Calculated properties

With DFT-HSE06, we obtain for triclinic Ag18Bi5AuSe18 in P1 a calculated smallest direct band-gap energy Eg,dir of 0.71 eV. With r²SCAN (on a learned potential's structures, which DFT didn't relax again where its forces were small, with any size correction from that potential's own relaxations), we obtain for SrNi2Ge in P63/mmc (ion: Ni, by: vacancy, directions: 1) a diffusion barrier of nickel vacancies along the easiest route of 0.79 eV. Calculations on tetragonal RbLiTe in P4/nmm with DFT-r2SCAN yield a density ρ of 3.74 g cm⁻³, an energy relative to the most stable decomposition products of -54 meV per atom and a cohesive energy of 2.79 eV atom⁻¹. Calculations on the (0001) surface of Ni2HfSi in P63/mmc with DFT-r2SCAN yield a non-dissociative H2O adsorption energy with the r2SCAN functional of -1.10 eV. With the study of adsorption in HSE06 (starting from r²SCAN's structures), we obtain for the (11-20) surface of Ca4CoO6 in R-3c a ΔE_H* (HSE06) of -2.04 eV. With DFT-r2SCAN, we obtain for Cu5Au6 in I4/mmm a net magnetization of 0.00 Bohr magnetons per atom. Calculations on rhombohedral Ba2Ta15O32 in R-3 with DFT-r2SCAN yield a ΔHf of -3.01 eV atom⁻¹. Calculations on the (201) surface plane of tetragonal NbW7 in P4/mmm with DFT-r2SCAN yield a surface energy of 3.73 J/m2. With r²SCAN+rVV10, we obtain for Li2HgSiO4 in I-42m a net magnetization of 0.00 Bohr magnetons per atom. Calculations on monoclinic Sc2GeTe4 in C2/m with r²SCAN+rVV10 yield an atomic volume of 29.6 Å3/atom. Calculations on orthorhombic PmIrSi2 in Cmcm with DFT-r2SCAN yield a density ρ of 8.79 g cm⁻³, an energy relative to the most stable decomposition products of 5 meV per atom and a D(EF) of 0.44 per eV per atom. With r²SCAN+U+rVV10, we obtain for trigonal MnGe2I6 in P-31m a net magnetization of 0.00 Bohr magnetons per atom.